Computed values

Within optB88-vdW//r²SCAN+rVV10, the reaction [CH2O3S]H* + RuO4 → [CH2O3S]ORuO2(OH)* at a full inhibitor layer of methanesulfonic acid (bound by MeSO3H → CH3SO3* + ½ H2; 5.6 per nm²) on bare TiN(100) surface (supercell area of 1.78 nm²) (remark: not checked against measurements; an unconfirmed saddle; its electronic state is in doubt; the adsorbed precursor is ionized, so this holds only at about one per cell) is found to have an E_a from the adsorbed state of 1.64 eV.